{"compound": "ScGaTeO6", "space_group": "#150", "method": "r²SCAN+rVV10", "electron effective mass [m₀]": 0.49}
{"compound": "BeSiN2", "space_group": "P-4m2", "method": "HSE06 with spin-orbit coupling where it matters, over all directions", "electron effective mass [m₀]": 0.36}
{"compound": "BaSi4O9", "space_group": "Ama2", "system": "carriers: electrons", "method": "HSE06 with spin-orbit coupling where it matters, over all directions", "electron effective mass [m₀]": 0.51}
{"compound": "AgCuMgSiTe4", "space_group": "#7", "method": "r²SCAN+rVV10, without spin-orbit coupling, over all directions", "electron effective mass [m₀]": 0.52}
{"compound": "Nd2Ge3O9", "space_group": "P-1", "system": "carriers: electrons", "method": "HSE06 with spin-orbit coupling where it matters, over all directions", "remark": "without spin-orbit coupling", "electron effective mass [m₀]": 0.43}
{"compound": "Hf2TiSnO8", "space_group": "P2", "method": "r²SCAN+rVV10, without spin-orbit coupling, over all directions", "electron effective mass [m₀]": 4.33}
{"compound": "anorpiment (As2S3)", "method": "r²SCAN+rVV10, without spin-orbit coupling, over all directions", "electron effective mass [m₀]": 0.94}
{"compound": "Y2Zr2O7", "space_group": "Fd-3m", "method": "HSE06 with spin-orbit coupling where it matters, over all directions", "electron effective mass [m₀]": 0.77}
{"compound": "K2Bi(BO3)(CO3)", "space_group": "#166", "method": "r²SCAN+rVV10", "electron effective mass [m₀]": 0.60}
{"compound": "Li2CdCl4", "space_group": "Fd-3m", "method": "r²SCAN+rVV10", "electron effective mass [m₀]": 0.45}
{"compound": "ordered MgBe3Te1.5Se2.5", "space_group": "#6", "method": "r²SCAN+rVV10, without spin-orbit coupling, over all directions", "electron effective mass [m₀]": 0.43}
{"compound": "PrBr2Cl", "space_group": "#11", "method": "r²SCAN+rVV10", "electron effective mass [m₀]": 1.29}
{"compound": "ordered ZnBe4Se3.5S1.5", "space_group": "#1", "method": "r²SCAN+rVV10, without spin-orbit coupling, over all directions", "electron effective mass [m₀]": 0.41}
{"compound": "rhombohedral Zn2GeO4", "method": "r²SCAN+rVV10", "electron effective mass [m₀]": 0.31}
{"compound": "ZnAl2SiN4", "space_group": "#7", "method": "HSE06 with spin-orbit coupling where it matters", "electron effective mass [m₀]": 0.34}
{"compound": "YSnF7", "space_group": "P21", "method": "r²SCAN+rVV10, without spin-orbit coupling, over all directions", "electron effective mass [m₀]": 0.83}